tetragonal zirconia-structured hafnium oxide (001) with an AgMg(110) overlayer
functional: r2SCAN+rVV10 with HSE06 band edges
electron Schottky barrier: 1.20 eV

c-BN(110) with a hexagonal dysprosium(10-11) overlayer
functional: r2SCAN+rVV10 with HSE06 band edges
remark: this method failed a lab check: a barrier's change between two metals on one substrate; 4f levels left out
electron Schottky barrier: 2.62 eV
hole Schottky barrier: 3.17 eV

Fm-3m PtIn2(111) on R-3m Ba2NF(0001)
functional: r2SCAN+rVV10 with HSE06 band edges
remark: this method failed a lab check: a barrier's change between two metals on one substrate
electron Schottky barrier: 1.24 eV
hole Schottky barrier: 0.599 eV

orthorhombic antimony trisulfide (100) with a trigonal silicon ditelluride (01-11) overlayer
functional: r2SCAN+rVV10 with HSE06 band edges
remark: this method failed a lab check: a barrier's change between two metals on one substrate
electron Schottky barrier: 0.843 eV
hole Schottky barrier: 0.942 eV

cubic rubidium oxide (100) with a monoclinic tantalum diantimonide (001) overlayer, fit 2
functional: r2SCAN+rVV10 with HSE06 band edges
remark: this method failed a lab check: a barrier's change between two metals on one substrate
electron Schottky barrier: 2.10 eV
hole Schottky barrier: 0.642 eV

orthorhombic lithium triborate (100) with a fcc silver(110) overlayer
functional: r2SCAN+rVV10 with HSE06 band edges
remark: this method failed a lab check: a barrier's change between two metals on one substrate
electron Schottky barrier: 2.64 eV
hole Schottky barrier: 5.78 eV

cubic gallium phosphide (110) with a cubic yttrium phosphide (100) overlayer
functional: r2SCAN+rVV10 with HSE06 band edges
remark: this method failed a lab check: a barrier's change between two metals on one substrate
electron Schottky barrier: 1.05 eV
hole Schottky barrier: 1.16 eV

rhombohedral sodium bismuthate (0001) with a monoclinic Pd7Se2(100) overlayer
functional: r2SCAN+rVV10 with HSE06 band edges
remark: this method failed a lab check: a barrier's change between two metals on one substrate
electron Schottky barrier: -0.326 eV
hole Schottky barrier: 2.96 eV

rhombohedral germanium telluride (11-20) with a B2 HoMg(110) overlayer, fit 2
functional: r2SCAN+rVV10 with HSE06 band edges
remark: this method failed a lab check: a barrier's change between two metals on one substrate; 4f levels left out
electron Schottky barrier: 0.408 eV

orthorhombic tantalum(V) nitride (001) with a tetragonal MnIr(112) overlayer
functional: r2SCAN+rVV10 with HSE06 band edges
remark: this method failed a lab check: a barrier's change between two metals on one substrate
electron Schottky barrier: 0.576 eV
hole Schottky barrier: 1.66 eV

Y3Si5 on Si(111), with segregated Mo
functional: r2SCAN with HSE06 band edges
remark: this method failed a lab check: a barrier's change on adding atoms
electron Schottky barrier: 0.376 eV
hole Schottky barrier: 0.743 eV

calcium stannate (001) with a chromium(110) overlayer
functional: r2SCAN+rVV10 with HSE06 band edges
electron Schottky barrier: 0.0964 eV

P6/mmm ScB2(11-20) on I4/mmm Ba4As2O(001)
functional: r2SCAN+rVV10 with HSE06 band edges
remark: this method failed a lab check: a barrier's change between two metals on one substrate
electron Schottky barrier: -0.185 eV
hole Schottky barrier: 1.32 eV

monolayer WS2 on Y(0001)
functional: r2SCAN+rVV10 with HSE06 band edges
remark: this method failed a lab check: a barrier's change between two contacts, against spectra
electron Schottky barrier: 0.521 eV
hole Schottky barrier: 1.55 eV

P213 CoSi(110) on Pnma YAlO3(001)
functional: r2SCAN+rVV10 with HSE06 band edges
remark: this method failed a lab check: a barrier's change between two metals on one substrate
electron Schottky barrier: 3.17 eV
hole Schottky barrier: 4.19 eV

A-type neodymium oxide (0001) with a fcc copper(111) overlayer, fit 2
functional: r2SCAN+rVV10 with HSE06 band edges
remark: this method failed a lab check: a barrier's change between two metals on one substrate; 4f levels left out
electron Schottky barrier: 2.35 eV
hole Schottky barrier: 2.92 eV

orthorhombic strontium zinc oxide (001) with a cubic PtAl(111) overlayer
functional: r2SCAN+rVV10 with HSE06 band edges
remark: this method failed a lab check: a barrier's change between two metals on one substrate
electron Schottky barrier: 0.656 eV
hole Schottky barrier: 3.20 eV

Im-3m Li(110) on Ia-3d Y3Al5O12(110)
functional: r2SCAN+rVV10 with HSE06 band edges
remark: this method failed a lab check: a barrier's change between two metals on one substrate
electron Schottky barrier: 1.34 eV
hole Schottky barrier: 4.91 eV

Ni(001) on Nb2O5(100) (B-type pentoxide structure)
functional: r2SCAN+rVV10 with HSE06 band edges
electron Schottky barrier: 0.446 eV

tetragonal copper gallium telluride (110) with a marcasite-type nickel diantimonide (110) overlayer
functional: r2SCAN+rVV10 with HSE06 band edges
remark: this method failed a lab check: a barrier's change between two metals on one substrate
electron Schottky barrier: 0.793 eV
hole Schottky barrier: 0.407 eV

TiC on BP(110)
functional: r2SCAN with HSE06 band edges
remark: this method failed a lab check: a barrier's change between two contacts on one III–V crystal; this method failed a lab check: a barrier's change between two nitrides or other such compounds on Si or Ge
electron Schottky barrier: 1.03 eV
hole Schottky barrier: 0.916 eV

a-MgSiO3/4H-SiC gate stack
functional: r2SCAN with hybrid band edges
remark: a learned potential made the glass; this method failed a lab check: barrier for electrons
CBO (barrier for electrons): 1.91 eV

barium sulfate (001) with a copper(111) overlayer
functional: r2SCAN+rVV10 with HSE06 band edges
electron Schottky barrier: 4.34 eV

strontium fluoride (110) with a CuPd(110) overlayer
functional: r2SCAN+rVV10 with HSE06 band edges
electron Schottky barrier: 4.42 eV